Simulation summary

InGaZnO4 in a low-density amorphous state at 5.24 g/cm³, Ga atom (bonded to 4 O; 3.94 Å from the defect) at interstitial H (charge -1; as H on metal; nearest metals Ga at 1.5 Å, Ga at 2.8 Å, Zn at 3.0 Å, Ga at 3.1 Å and Zn at 3.7 Å) by HSE06 on r2SCAN geometries (remark: such values missed their lab check; a learned potential made the glass; usually not the lowest form at this charge) -> ⁷¹Ga C_Q 15.0 MHz